Compound & Space group & Case & Functional & Remark & Result & lab value \\
\hline
trigonal NbZrC & No. 164 & 2 + 2 superlattice & PBEsol & - & D(E) averaged from about 0.4 eV below to about 0.4 eV above E$_F$ 0.762 states/eV per atom & - \\
orthorhombic Pd$_3$Mg & No. 59 & - & LAK & - & D(E) averaged from about 0.4 eV below to about 0.4 eV above E$_F$ 0.688 states/eV per atom & - \\
orthorhombic RhIrW$_2$ & No. 51 & 2 + 2 superlattice & PBEsol & - & D(E) averaged from about 0.4 eV below to about 0.4 eV above E$_F$ 0.652 states/eV per atom & - \\
In2AsP & P4/mmm & 1 + 1 superlattice & HSE12 & - & D(E) averaged from about 0.4 eV below to about 0.4 eV above E$_F$ 0.371 states/eV per atom & - \\
tetragonal Cu$_2$MgCa & No. 123 & - & LDA & - & D(E) averaged from about 0.4 eV below to about 0.4 eV above E$_F$ 0.435 states/eV per atom & - \\
orthorhombic Bi$_4$InAlSr$_2$ & No. 51 & 2 + 2 superlattice & LDA & doubtful: the k-mesh, or the interpolation on it, may be too coarse & D(E) averaged from about 0.4 eV below to about 0.4 eV above E$_F$ 0.461 states/eV per atom & - \\
rhombohedral IrAlTa$_3$Zr$_3$ & No. 146 & 1 + 1 superlattice & WC & - & D(E) averaged from about 0.4 eV below to about 0.4 eV above E$_F$ 0.738 states/eV per atom & - \\
orthorhombic CuAg & No. 65 & - & HSE06 & - & D(E) averaged from about 0.4 eV below to about 0.4 eV above E$_F$ 0.212 states/eV per atom & - \\
HfNiAuSi2 & I-4m2 & - & r²SCAN-L & - & D(E) averaged from about 0.4 eV below to about 0.4 eV above E$_F$ 0.347 states/eV per atom & - \\
tetragonal Rh$_2$VMn & No. 123 & 1 + 1 superlattice & LDA & not the ground state & D(E) averaged from about 0.4 eV below to about 0.4 eV above E$_F$ 1.328 states/eV per atom; spin polarization P close to the Fermi level 6.44 %; maximum local spin moment 2.646 μB & - \\
Fe2InS2 & I4/mmm & - & PBEsol+SOC & - & D(E) averaged from about 0.4 eV below to about 0.4 eV above E$_F$ 0.430 states/eV per atom & - \\
TiRhNi4 & F-43m & - & PBEsol & - & D(E) averaged from about 0.4 eV below to about 0.4 eV above E$_F$ 1.415 states/eV per atom; isotropic shear modulus μ (Hill approximation) 110.3 GPa; modulus of elasticity (Hill average) 285.7 GPa; C$_{11}$ 370.6 GPa; C$_{12}$ 163.1 GPa; C$_{44}$ 114.9 GPa & - \\
orthorhombic Pt$_3$Fe$_3$NbTi & No. 25 & 1 + 1 superlattice & PBEsol & - & D(E) averaged from about 0.4 eV below to about 0.4 eV above E$_F$ 0.775 states/eV per atom; spin polarization P close to the Fermi level -51.46 %; maximum local spin moment 2.367 μB & - \\
Ti2ON & P4/mmm & - & rMS-RPBEl & - & D(E) averaged from about 0.4 eV below to about 0.4 eV above E$_F$ 0.543 states/eV per atom & - \\
orthorhombic VNbC$_2$ & No. 59 & 4 + 4 superlattice & HSE06 & - & D(E) averaged from about 0.4 eV below to about 0.4 eV above E$_F$ 0.380 states/eV per atom & - \\
orthorhombic Ni$_2$N & No. 58 & - & r²SCAN & - & D(E) averaged from about 0.4 eV below to about 0.4 eV above E$_F$ 0.890 states/eV per atom & - \\
cubic ZrC & - & - & HSE06 & - & D(E) averaged from about 0.4 eV below to about 0.4 eV above E$_F$ 0.113 states/eV per atom; isotropic shear modulus μ (Hill approximation) 182.5 GPa; modulus of elasticity (Hill average) 436.2 GPa; C$_{11}$ 496.7 GPa; C$_{12}$ 109.1 GPa; C$_{44}$ 175.4 GPa & shear modulus = 172 GPa (single crystal, 298 K, carbon-deficient, C/Zr 0.89-0.94), Young's modulus = 402 GPa (before irradiation), C11 = 472 GPa (cubic, single crystal, 298 K), C12 = 98.7 GPa (single crystal, 298 K, carbon-deficient, ZrC0.89 to ZrC0.94), C44 = 159.3 GPa (rock salt, single crystal) \\
orthorhombic CoFeMn & No. 67 & 2 + 2 superlattice & PBEsol & - & D(E) averaged from about 0.4 eV below to about 0.4 eV above E$_F$ 1.373 states/eV per atom; spin polarization P close to the Fermi level 11.24 %; maximum local spin moment 2.254 μB & - \\
orthorhombic Ga$_2$RuNiSc$_2$ & No. 51 & 1 + 1 superlattice & LDA & - & D(E) averaged from about 0.4 eV below to about 0.4 eV above E$_F$ 0.821 states/eV per atom & - \\
modified-fluorite RuO$_2$ & - & - & MS-PBEl & - & D(E) averaged from about 0.4 eV below to about 0.4 eV above E$_F$ 0.493 states/eV per atom & - \\
tetragonal Sn$_2$Au$_2$La & No. 129 & - & vdW-DF2 & doubtful & D(E) averaged from about 0.4 eV below to about 0.4 eV above E$_F$ 0.402 states/eV per atom & - \\
ScCo2Ga2 & I4/mmm & - & LDA & - & D(E) averaged from about 0.4 eV below to about 0.4 eV above E$_F$ 0.823 states/eV per atom & - \\
hexagonal In$_4$AuAg & No. 187 & 1 + 1 superlattice & LDA & - & D(E) averaged from about 0.4 eV below to about 0.4 eV above E$_F$ 0.357 states/eV per atom & - \\
Mo2RuPtSi2 & Pmc21 & 1 + 1 superlattice & LDA & - & D(E) averaged from about 0.4 eV below to about 0.4 eV above E$_F$ 0.744 states/eV per atom & - \\